Computed values

## β-Si₃N₄(0001) terminated with 6.0 NH₂ and 6.0 NH groups per nm², reaction N-SiH2Cl* + NH3 + NH3 → N-SiH2(NH2)* + NH3·HCl (co-reactant's ligand exchange; following N-H* + SiH2Cl2 → N-SiH2Cl* + HCl; the grafted Si is bonded to one NH of the surface), cell cross-section 1.50 nm² parallel to the surface
ωB97M-V//r²SCAN+rVV10 results
remark: not checked against measurements
co-adsorption energy of both molecules before reaction (negative if bound): -0.62 eV
reaction energy (from the separated reactants to the adsorbed products, before desorption): -0.47 eV

## low-cristobalite SiO₂(101) carrying 4.9 single silanol (≡Si–OH) sites per nm², etch step (*CH2)Si(CH3)3 + HF(g) + NH3(g) → *CH3 + NH3(g) + SiF(CH3)3(g) (HF breaking the last Si-C back bond, with NH3 as the proton's relay), computational cell spanning 1.63 nm² in the surface plane
HSE06-D3(BJ)//r²SCAN+rVV10 results
remark: not checked against measurements
co-adsorption energy of both molecules before reaction (negative if bound): -1.55 eV
reaction energy (from the separated reactants to the separated products): -1.09 eV
reaction energy (from the separated reactants to the separated products, at the best site found): -1.15 eV
reaction energy (from the separated reactants to the adsorbed products, before desorption): -2.08 eV
desorption energy of both gaseous products: 0.99 eV